Calculations on an H atom (neighbours Zn at 1.74 Å (which has 4 O); nearest O at 2.22 and 2.39 Å) with the most spin in its sphere at interstitial H (charge 0; as H on metal; nearest metals Zn at 1.7 Å, Zn at 2.3 Å, Zn at 2.9 Å, Ga at 3.1 Å and In at 3.4 Å) in amorphous InGaZnO4 with a low mass density of 5.24 g cm⁻³ with HSE06 on r²SCAN geometries (remark: a learned potential made the glass; this form is never the stable one in HSE06) yield a s-projected atomic spin population (PAW sphere) of 0.291 electrons.
Calculations on thermal ALD of Ir on Ir(111) from IrH(CO)4, then (CH3)3CNH2 (doses: 10 Pa for 2 s then 100 Pa for 10 s, with 5 s purges) with a mean-field microkinetic model on rev-vdW-DF2 (worse than guessing on published processes) (remark: this model missed its lab check; the model has no sink for the precursor's carbon, so any that stays limits growth; unlimited, CVD-like growth from an endless supply of gas, with solid C favoured) yield a net Ir growth per cycle at 100 °C of 4.4 atoms/nm², a net Ir growth per cycle at 200 °C of 820 atoms/nm², a net Ir growth per cycle at 300 °C of 72000 atoms/nm² and a net Ir growth per cycle at 400 °C of 120000 atoms/nm².
Calculations on F⁻-induced Si–Si bond scission in the silicon model cluster SiF3–SiH3 in water (associative pathway, 3 additional explicit waters, etchant concentration 1 mol/L) with LC-ωPBE-D3(BJ)/SMD//B3LYP-D4 (remark: this method missed its lab check) yield an effective activation Gibbs energy at 25 °C (maximum rise above the lowest preceding minimum, reactants included) of 91.4 kJ mol⁻¹ and a log10(k_Eyring/s⁻¹) per bond at 25 °C with 1 mol/L etchant of -3.2.
With PBE0-D3(BJ)//ωB97X-D3(BJ), we obtain for the gas-phase ion-pair formation e⁻ + IrF2Cl → IrFCl⁺ + F⁻ + e⁻ (remark: not checked against measurements) an Eth (thermochemical, 0 K) of 10.12 eV.
Calculations on interstitial H at the Σ5 (310)[001] symmetric tilt grain boundary in NiAl with the CsCl structure (energetically preferred site, 0.78 nm² of boundary area per solute atom) with r²SCAN yield a d_min(H-Ni) at the H solute of 1.65 angstrom, a QTAIM charge of the H solute of -0.29 e and an atomic volume of the H solute (Voronoi) of 9.0 Å^3.
Calculations on the gas-phase dissociative ionization e⁻ + PdMe → Pd⁺ + CH3 + 2 e⁻ with B2GP-PLYP-D3(BJ)//ωB97X-D3(BJ) (remark: not checked against measurements) yield an Eth (thermochemical, 0 K) of 10.11 eV.
Calculations on an O atom (neighbours Ga at 1.83 Å (which has 3 O), Ga at 2.01 Å (5 O), Ga at 2.01 Å (5 O); 2.84 Å from the defect) at an O vacancy (charge +1; the missing O was bonded to 1 Ga and 2 Zn; nearest metals Ga at 1.6 Å, Zn at 1.8 Å, Zn at 2.3 Å, Ga at 3.1 Å and Ga at 3.5 Å) in amorphous gallium zinc oxide with an atomic Ga:Zn ratio of 1:1 with r²SCAN (remark: a learned potential made the glass; this form is never the stable one in HSE06) yield a s-projected atomic spin population (PAW sphere) of 0.003 electrons and a p-electron spin moment of the atom within its PAW sphere of 0.047 electrons.
Calculations on the reaction AlH* + F* + H2(g) → AlH2* + HF(g) at a top Al atom (originally bonded to 3 O and 3 F) on fluorinated α-Al2O3(0001), with 15.3 F per nm² (1.37 nm² cell) with HSE06-D3(BJ)//r²SCAN+rVV10 (remark: not checked against measurements) yield a reaction energy of the ligand's uptake of 1.93 eV.